DFT results

Na2CdO2 [Pbcn], metal: Na | r2SCAN | onset voltage of reduction relative to sodium 0.79 V | first-step Na uptake capacity 141 mAh/g | oxidation potential vs. Na metal 1.80 V | specific capacity for sodium removal in the first oxidation step 70 mAh/g